Compound; Space group; Theory; Elastic constant (C15) [GPa]
Ba6W2ON6; R-3; r2SCAN; -1.6